First-principles data

Compound & Space group & Case & Theory & Surface formation energy [J m⁻²] \\
\hline
Ca2Ge2As3P & C2, No. 5 & (210) facet & DFT-r2SCAN & 0.55 \\